DFT results

crystal, system, theory, remark, result
"amorphous multicomponent oxide with In, Ga and Zn cations in a mole ratio of 5:1:3", "Ga atom (bonded to 4 O at 1.86 to 1.89 Å), no defects, quench #6", LAK on r²SCAN geometries, such values missed their lab check; a learned potential made the glass, ⁷¹Ga QCC (C_Q) -8.9 MHz
"amorphous multicomponent oxide with In, Ga and Zn cations in a mole ratio of 2:3:1", "Ga atom (neighbours O at 1.88, 1.92, 1.94 and 2.00 Å; H at 1.61 Å; nearest metal Ga at 2.99 Å; 1.61 Å from the defect) at an O vacancy holding one H (charge -1; as H on metal; the missing O was bonded to 1 In, 2 Ga and 1 Zn; nearest metals In at 1.6 Å, Ga at 2.0 Å, Ga at 2.1 Å, Zn at 2.7 Å and Ga at 3.5 Å)", HSE06 on r²SCAN geometries, "such values missed their lab check; a learned potential made the glass; it may ionize in a larger cell; metals trap two of the electrons, and in HSE06 such forms are almost never as stable as charge +1", ⁷¹Ga QCC (C_Q) 25.5 MHz; quadrupolar asymmetry parameter ηQ 0.87
a-GaZnO (Ga:Zn = 1:1), "Ga atom (bonded to 5 O and 1 H; to 5 O without the defect; 1.80 Å from the defect) at interstitial H (charge -1; as H on metal; nearest metals Zn at 1.7 Å, Ga at 1.8 Å, Zn at 3.1 Å, Zn at 3.2 Å and Ga at 3.2 Å)", HSE06 on r²SCAN geometries, such values missed their lab check; a learned potential made the glass; usually not the lowest form at this charge, ⁷¹Ga QCC (C_Q) -12.6 MHz
amorphous In-Ga-Zn oxide (In:Ga:Zn = 1:3:2), "Ga atom (bonded to 4 O; 3.08 Å from the defect) at an O vacancy holding two H (charge 0; as two H on metals; the missing O was bonded to 2 Ga and 2 Zn; nearest metals Zn at 1.9 Å, Ga at 2.0 Å, Ga at 2.1 Å, Zn at 2.4 Å and Zn at 3.4 Å)", DFT-r2SCAN, such values missed their lab check; a learned potential made the glass, ⁷¹Ga QCC (C_Q) 14.4 MHz; quadrupolar asymmetry parameter ηQ 0.30
amorphous Ga2O3, "Ga atom (bonded to 4 O; 3.15 Å from the defect) at an O vacancy (charge +2; the missing O was bonded to 2 Ga; nearest metals Ga at 2.5 Å, Ga at 2.9 Å, Ga at 3.2 Å, Ga at 3.4 Å and Ga at 3.6 Å)", HSE06 on r²SCAN geometries, such values missed their lab check; a learned potential made the glass; includes a lasting rearrangement of the glass, ⁷¹Ga QCC (C_Q) 25.7 MHz
a-GaZnO (Ga:Zn = 5:1), "Ga atom (bonded to 4 O; to 5 O without the defect; 3.33 Å from the defect) at interstitial H (charge +1; as a hydroxyl; nearest metals Ga at 2.4 Å, Ga at 2.5 Å, Ga at 2.5 Å, Zn at 3.0 Å and Ga at 3.1 Å)", HSE06 on r²SCAN geometries, such values missed their lab check; a learned potential made the glass, ⁷¹Ga QCC (C_Q) 8.9 MHz
a-GaZnO (Ga:Zn = 2:1), "Ga atom (neighbours O at 1.83, 1.87 and 1.91 Å; H at 1.65 Å; nearest metal Zn at 2.89 Å; 1.65 Å from the defect) at an O vacancy holding one H (charge -1; as H on metal; the missing O was bonded to 2 Ga and 1 Zn; nearest metals Ga at 1.4 Å, Zn at 1.8 Å, Ga at 2.2 Å, Ga at 3.1 Å and Ga at 3.2 Å)", DFT-r2SCAN, such values missed their lab check; a learned potential made the glass; metals trap two of the electrons, ⁷¹Ga QCC (C_Q) 25.9 MHz; quadrupolar asymmetry parameter ηQ 0.58
amorphous In-Ga oxide (In:Ga = 1:5), "Ga atom (bonded to 6 O; 3.74 Å from the defect) at interstitial H (charge -1; as H on metal; nearest metals Ga at 1.7 Å, In at 1.8 Å, Ga at 2.3 Å, In at 2.8 Å and Ga at 3.6 Å)", DFT-r2SCAN, such values missed their lab check; a learned potential made the glass; usually not the lowest form at this charge, ⁷¹Ga QCC (C_Q) 8.2 MHz; quadrupolar asymmetry parameter ηQ 0.77
amorphous In-Ga-Zn oxide (In:Ga:Zn = 1:2:1), "Ga atom (bonded to 4 O at 1.81 to 1.93 Å), defect-free, quenched sample 7", LAK on r²SCAN geometries, such values missed their lab check; a learned potential made the glass, ⁷¹Ga QCC (C_Q) 19.1 MHz
a-InGaO (In:Ga = 1:2), "Ga atom (bonded to 4 O at 1.81 to 1.84 Å), no defects, quench #8", r²SCAN with semicore states, such values missed their lab check; a learned potential made the glass, ⁷¹Ga QCC (C_Q) -11.4 MHz
"amorphous multicomponent oxide with In, Ga and Zn cations in a mole ratio of 3:2:1", "Ga atom (bonded to 4 O; 3.49 Å from the defect) at interstitial H (charge -1; as H on metal; nearest metals Ga at 1.6 Å, Ga at 2.9 Å, In at 3.0 Å, Zn at 3.5 Å and Ga at 3.5 Å)", LAK on r²SCAN geometries, such values missed their lab check; a learned potential made the glass; usually not the lowest form at this charge, ⁷¹Ga QCC (C_Q) 18.2 MHz
"amorphous multicomponent oxide with In, Ga and Zn cations in a mole ratio of 1:4:1", "Ga atom (bonded to 6 O; 3.30 Å from the defect) at interstitial H (charge -1; as H on metal; nearest metals Ga at 1.6 Å, Ga at 1.6 Å, Ga at 2.5 Å, Ga at 3.1 Å and Ga at 3.3 Å)", DFT-r2SCAN, such values missed their lab check; a learned potential made the glass; usually not the lowest form at this charge; includes a lasting rearrangement of the glass, ⁷¹Ga QCC (C_Q) -12.3 MHz; quadrupolar asymmetry parameter ηQ 0.86